Simulation summary

Cd5 Hg2 S6 Se1 [Imm2, No. 44], +1% uniaxial deformation along [100]; PET-OMat-S (machine-learned potential); volume: 27 Å³ per atom
Hf1 N6 Ti4 Zr1 [P4/mmm, No. 123]; PBEsol; density of states N(E) averaged over approximately E_F ± 0.4 eV: 0.379 states/eV per atom; Hill-averaged shear modulus G_H: 181.4 GPa; modulus of elasticity (Hill average): 447.2 GPa; C11: 526.3 GPa; C12: 212.9 GPa; C13: 111.9 GPa